According to revTPSS, Ba2FeH6 (barium iron hydride) [Fm-3m] has an orientationally averaged effective hole mass (harmonic average) of 7.399 mₑ.

At the r²SCAN level, In4GaPAs4 [Imm2] (remark: doubtful: the gap is so narrow that the bands may be inverted) shows an orientationally averaged effective hole mass (harmonic average) of 0.061 mₑ.